We ran r²SCAN+rVV10 on C12N2Br2F8 in No. 15 and found that its energy of formation is -0.47 eV per atom. We ran r²SCAN+rVV10 on K2NiOsO6 in Fm-3m and found that its energy of formation is -1.44 eV per atom. We ran r²SCAN+U on Fe2(SO4)2(OH)·H2O in No. 1 and found that its energy of formation is -1.50 eV per atom. When cubic antiperovskite Mn3InN is calculated with DFT-r2SCAN, the energy of formation is -0.34 eV per atom. When VPO4·H2O in No. 15 is calculated with r²SCAN+rVV10, the energy of formation is -2.11 eV per atom. We ran DFT-r2SCAN on SrSi2-type BaSi2 and found that its energy of formation is -0.43 eV per atom. Measurements on BaSi2 (Pnma) find a formation enthalpy of -36.6 kcal/mol (298 K). When La2TiN3H in No. 71 is calculated with DFT-r2SCAN, the energy of formation is -1.47 eV per atom. When ZnPdF6 in No. 148 is calculated with r²SCAN+rVV10, the energy of formation is -1.93 eV per atom.